Simulation summary

NbSSe3W (No. 156), under biaxial strain of +3% in the (0001) plane; PBE+D3(BJ); εzz (z normal to the (0001) plane) -0.996 %
FeTe2Zr6 (No. 189), under biaxial strain of -1.5% in the (0001) plane; PBE; εzz (z normal to the (0001) plane) 1.403 %
HfMoN3Zr (No. 156), under biaxial strain of +2.4% in the (0001) plane; LDA; εzz (z normal to the (0001) plane) -1.806 %
Ga4InN5 (No. 160), under biaxial strain of -3% in the (0001) plane; LDA; εzz (z normal to the (0001) plane) 1.526 %